Calculated properties

Compound  Symmetry  System  Method  Remark  Result
amorphous InGaZnO4 of low density (5.24 g/cm³)  -  O atom (neighbours Ga at 1.78 Å (which has 4 O), Zn at 1.97 Å (4 O), Zn at 1.97 Å (3 O); 2.96 Å from the defect) at an O vacancy holding two H (charge 0; as two H on metals; the missing O was bonded to 2 Ga and 1 Zn; nearest metals Zn at 1.7 Å, Ga at 2.0 Å, Ga at 2.7 Å, Zn at 2.8 Å and Zn at 3.5 Å)  HSE06 ΔSCF on r2SCAN geometries  not checked against measurements; a learned potential made the glass; includes a lasting rearrangement of the glass  O 1s core-level binding energy shift relative to the O average in the defect-free film 0.23 eV
SiO2 (amorphous, 1.4 free OH/nm²)  -  one impact of a neutral 25 eV Ar atom, incident along the normal, on a line that passes 1.52 Å from O 3.6 Å below the top and 1.12 Å from O 6.3 Å below the top, slab at 0 K, depths below the host's highest atom, negative above it  r2SCAN molecular dynamics  the total energy wasn't well conserved; one trajectory, not a mean; a learned potential made the glass  ΔPE at 1.2 fs -0.02 eV; ΔPE at 7.1 fs 0.01 eV; ΔPE at 13 fs 0.09 eV; ΔPE at 19 fs 0.22 eV; ΔPE at 24.9 fs 0.65 eV; ΔPE at 31 fs 2.41 eV
β-Ga2O3  -  (Ti_Ga–O_i) defect complex, charge +1, at a 6-fold site of Ga and a 3-fold site of O, C1 symmetry  r2SCAN  -  O-O bond distance at the defect site 1.491 Å; net spin magnetic moment 0 Bohr magnetons
H-terminated Si(100)-(2×1), one H per surface dimer atom  -  reaction Si-H* + Hf(MeCp)2Me(OMe) → Si-Me* + HfH(MeCp)2(OMe) (Hf(MeCp)2Me(OMe) = methoxo(methyl)bis(methylcyclopentadienyl)hafnium), 1.18 nm² cell, gas at 10 Pa  transition-state theory on ωB97M-V//r2SCAN+rVV10  r2SCAN+rVV10 missed its lab check on sticking probabilities; with estimated vibrations  log10 of the site-normalized net reaction rate in s⁻¹ at 150 °C, with competing channels neglected -11.2; log10 of the site-normalized net reaction rate in s⁻¹ at 250 °C, with competing channels neglected -9.6; log10 of the site-normalized net reaction rate in s⁻¹ at 350 °C, with competing channels neglected -8.5; log10 of the site-normalized net reaction rate in s⁻¹ at 450 °C, with competing channels neglected -7.7
neutral C atom interacting with a neutral Cr atom in vacuum  -  lowest electronic state found  scalar-relativistic r2SCAN  -  ΔE from the lowest to the next-lowest electronic configuration found at R = 0.45 Å 0.48 eV; ΔE from the lowest to the next-lowest electronic configuration found at R = 0.5 Å 0.20 eV; ΔE from the lowest to the next-lowest electronic configuration found at R = 0.6 Å 0.93 eV; ΔE from the lowest to the next-lowest electronic configuration found at R = 0.7 Å 0.10 eV; ΔE from the lowest to the next-lowest electronic configuration found at R = 0.8 Å 0.23 eV; ΔE from the lowest to the next-lowest electronic configuration found at R = 0.9 Å 0.54 eV
tungsten-containing Σ = 13 (510)[001] symmetrical tilt boundary in body-centred cubic Mo  -  substituting for Mo, 1.32 solute atoms per nm²  PBEsol + Landauer transport  the same calculation in r2SCAN missed its lab check on pure metals' clean boundaries; the solute hardly binds there; the solute's site lies off the boundary plane; may not be converged  Δγ_GB (specific resistance change from the clean GB) 0.010 fΩ m²; resistance-area product 0.571 fΩ m²; average reflection probability R 42.0 %; Landauer conductance per unit area 0.7368 ×10¹⁵ S/m²
gas-phase reaction SiF3(OiPr) → SiF3(OH) + propene  -  -  r2SCAN-D4//PBE0-D3(BJ)  not checked against measurements  one-step enthalpic barrier at 298 K 204.8 kJ mol⁻¹
BOC(CF3)(CHC(CF3)(O))* → hfac* + B* on the Rh(211) surface  -  hfac: hexafluoroacetylacetonate  harmonic transition-state theory on optB88-vdW//rev-vdW-DF2  the same calculation in rev-vdW-DF2 missed its lab check on barriers; the barrier may be too low, as DFT didn't follow the whole path  log10 of the forward rate coefficient in s⁻¹ at 200 °C -1.7; log10 of the forward rate coefficient in s⁻¹ at 300 °C 1.0; log10 of the forward rate coefficient in s⁻¹ at 400 °C 2.9; log10 of the backward rate constant in site⁻¹ s⁻¹ at 300 °C and unit coverages 6.1
gaseous InMe2(nBu)⁻  -  doublet, anion of: butyldimethylindium  ωB97X-D3(BJ)  -  ZPE 5.193 eV
dissociation of adsorbed Ti(CH2)(CH3) into adsorbed Ti(CH3) and CH2 on Si-terminated C49 TiSi2(021) (lattice parameters a < c < b)  -  -  rev-vdW-DF2  this method missed its lab check  transition-state energy relative to the adsorbed reactant 0.85 eV
a-InGaZnO (In:Ga:Zn = 1:3:6)  -  O atom (bonded to 1 Ga and 3 Zn at 1.92 to 2.09 Å), defect-free, quenched sample 2  LAK on r2SCAN geometries  such values missed their lab check; a learned potential made the glass  C_Q(¹⁷O) -1.76 MHz
gas-phase ligand-exchange reaction MoO2Br2 + BH3 → MoH(O)2Br + BH2Br  -  -  collision-limit rate theory on PW6B95-D3(BJ)//ωB97X-D3(BJ)  not checked against measurements; no saddle was found, and the real rate may be far lower  log10 of an upper limit on the rate constant (cm³ molecule⁻¹ s⁻¹) at 100 °C in the high-pressure limit -14.7; log10 of an upper limit on the rate constant (cm³ molecule⁻¹ s⁻¹) at 200 °C in the high-pressure limit -13.2; log10 of an upper limit on the rate constant (cm³ molecule⁻¹ s⁻¹) at 300 °C in the high-pressure limit -12.3; log10 of an upper limit on the rate constant (cm³ molecule⁻¹ s⁻¹) at 400 °C in the high-pressure limit -11.6
gas-phase ion-pair formation e⁻ + MnMe(CO)3 → Mn(CO)3⁺ + CH3⁻ + e⁻  -  -  B2GP-PLYP-D3(BJ)//ωB97X-D3(BJ)  not checked against measurements; a ground state's spin is unsure  thermochemical onset at 0 K 9.50 eV
rutile GeO2  -  N_O center, neutral, 1 unpaired electron, 1e20 defects/cm³, averaged over directions  PBEsol (partly with r2SCAN force constants) + T-matrix and Boltzmann transport  the same calculation in r2SCAN missed its lab check; leaves out scattering by the defect's spin or reorientation  k_L (T = 200 K) 74.6 W m-1 K-1; k_L (T = 400 K) 30.5 W m-1 K-1; k_L (T = 600 K) 19.2 W m-1 K-1
CaMgSi2O6 (amorphous)  -  reaction Si-O + H2O → Si-OH + H-O of one molecule with one Si-O bond, at one 1.68 Å bond picked as typical, with the attacked Si bonded to 4 O, and the leaving O to 2 Si and 1 Ca at angles of 89° and 124° to the bond  r2SCAN+rVV10  this method missed its lab check on reaction energies; a learned potential made the glass; other bonds change too; the search is unsure in glasses with a metal; includes a lasting rearrangement of the glass  overall reaction energy from the free gas molecule and guest-free glass to the product (negative if downhill) 0.34 eV
reaction Ir(acac)(CO)* → Ir(CO)* + acac* on Al/Ir-terminated IrAl(110)  -  acac: acetylacetonate  rev-vdW-DF2  this method missed its lab check; the barrier may be far too high, as the path may not begin at the reactant's lowest pose  transition-state energy relative to the adsorbed reactant 0.86 eV
a-InGaZnO (In:Ga:Zn = 3:1:1)  -  O atom (bonded to 3 In and 1 Ga; 3.69 Å from the defect) at an O vacancy (charge +2; the missing O was bonded to 3 In; nearest metals In at 2.6 Å, In at 2.6 Å, In at 2.7 Å, In at 3.1 Å and In at 3.5 Å)  r2SCAN  not checked against measurements; a learned potential made the glass; without the cell's charged background, about 0.2 eV higher per unit of positive charge; with the core hole its sign may differ  initial-state chemical shift of the O 1s binding energy from its mean in the defect-free film 0.86 eV; initial-state chemical shift of the O 1s XPS binding energy from the same atom's defect-free value 0.09 eV
amorphous In-Ga-Zn oxide (In:Ga:Zn = 2:1:1)  -  O atom (bonded to 2 In and 1 Ga; 3.40 Å from the defect) at an O vacancy (charge +2; the missing O was bonded to 2 In and 1 Zn; nearest metals In at 2.5 Å, In at 2.5 Å, Zn at 2.6 Å, Ga at 2.7 Å and Ga at 3.4 Å)  HSE06 on r2SCAN geometries  such values missed their lab check; a learned potential made the glass  C_Q(¹⁷O) 5.76 MHz
NiAl  Pm-3m  pair of substitutional Ti on the Al site and off-centre substitutional C on the Ni site, CsCl type structure, 108-site supercell, 4.54 Å apart, on lattice sites 4.75 Å apart, sharing no host neighbours, C beside 1 Ni and 4 Al  PBEsol on rescaled r2SCAN geometries  not checked against measurements; the lone C has another site of nearly the same energy; may include binding to the vacancy beside C  binding energy of the complex (positive if association is favoured) 0.035 eV
rutile SnO2  -  (F_O–Ga_Sn) defect complex, charge 0  r2SCAN  -  Bader charge of one O atom 2.0 Å from the defect center -1.27 e; O Bader charge (mean of 2 atoms, 2.2 Å from defect centre) -1.28 e; Bader charge of one O atom 2.4 Å from the defect center -1.28 e; Bader charge of one Sn atom 2.6 Å from the defect center 2.59 e; Bader charge of one Sn atom 3.0 Å from the defect center 2.59 e; O Bader charge (mean of 3 atoms, 3.1 Å from defect centre) -1.28 e
gas-phase reaction CH3CH(CH3)CH2CH(CH3)CH3 → CH3CH(CH2)CH3 + CH3CHCH3  -  -  rev-vdW-DF2//PBE0-D3(BJ)  -  enthalpy of reaction at 298 K 345.3 kJ mol⁻¹
clean NiSi(010) slab (Miller indices referred to the Pnma cell with b shortest)  -  surface Ni atom (bonded to 4 Si, and to C of the adsorbate; level with the adsorbate-free surface's top heavy atom) beside reacted CF3COOH (split into OH (on Si) and C2F3O (on Ni and Si)), coverage 0.89 per nm²  r2SCAN ΔSCF on r2SCAN+rVV10 geometries  its lab check passed, but had no case like this; the thin slab distorts; the surface is metastable, as it has a lower form; its calibration, in a metal, may not carry over; other products may be lower  Ni 2p3/2 XPS peak position on a Fermi-referenced binding-energy scale calibrated with one measured line 853.04 eV
SiCl2CH3 adsorbed on Co(0001)  -  -  rev-vdW-DF2  this method missed its lab check  E_form using CH4, SiH4, HCl and H2 gases as references -2.90 eV
Si–N bond cleavage in Si(CH3)(NH2)2-NHSiH3 (a cluster model of SiCN) by HF in aqueous solution  -  3 further explicit waters, etchant at 1 mol/L, associative path  ωB97M-V/C-PCM//B3LYP-D4  this method missed its lab check; probably overstates the barrier, as another protonated group would leave first; ωB97M-V's Si-N barriers are far below those from measured etch rates  Gibbs free energy barrier at 25 °C (largest rise from the reactants or any preceding minimum, including off-path minima) 71.6 kJ mol⁻¹; decadic logarithm of the Eyring–Polanyi rate per bond in s⁻¹ at 25 °C with etchant at 1 mol dm⁻³ 0.2